monoclinic Cu3AgZn2Si2Te8 [C2, #5] (-0.5% (010) biaxial strain) was studied in HSE06, where its onset of strong absorption (10 per μm) equals 1.896 eV, its reflectance at 589 nm equals 31.97 %, its refractive index at 589 nm equals 3.436, its extinction coefficient at 589 nm equals 0.724, its refractive index at 193 nm equals 1.993 and its extinction coefficient at 193 nm equals 2.279.
BeCu2GeS4 [I-4] (-1% biaxial strain in the (001) plane) was studied in HSE06, where its onset of strong absorption (10 per μm) equals 3.140 eV, its reflectance at 589 nm equals 20.57 %, its refractive index at 589 nm equals 2.660, its extinction coefficient at 589 nm equals 0.000, its refractive index at 193 nm equals 2.954 and its extinction coefficient at 193 nm equals 1.313.